Computed values

crystal & symmetry & system & method & remark & energy of substitution [eV] \\
\hline
ordered ZnSn$_{0.5}$Si$_{0.5}$P$_2$ & I$\bar{4}$, No. 82 & Ge-on-Si substitution (GeSi), 1 of 5 replaced & optB86b-vdW & doubtful: it includes the strain energy of another functional's geometry & 0.45 \\
Pb$_4$Cd$_2$SnTe$_7$ (lead cadmium tin telluride) & Cm, No. 8 & Sb-on-Pb substitution (SbPb) (site 2 of 4), 1 of 12 replaced & DFT-r2SCAN & - & 1.29 \\
Al$_2$B$_3$N$_6$Sc & Cm, No. 8 & Ge-on-Al substitution (GeAl) (site 2 of 2), 1 of 6 replaced & DFT-HSE06 & - & 4.39 \\
beta1-AlCu$_3$ & - & Cr-on-Al substitution (CrAl), 1 of 8 replaced & DFT-PBEsol & doubtful & 1.89 \\